DFT results

At the optB88-vdW level, A15 Nb3Sb (+2.4% isotropic strain within the (110) plane) shows a density of electronic states g(E) within roughly 0.2 eV on either side of the Fermi level of 0.643 states/eV per atom, an energy relative to the unstrained structure of 16.43 meV/atom and a direction-averaged in-plane stress σip (positive for tension) of 5.633 GPa.

According to GFN1-xTB (tight binding), C2 Si3 in Cm (+1.6% isotropic strain within the (001) plane) has an average volume per atom of 13.2 Å^3/atom.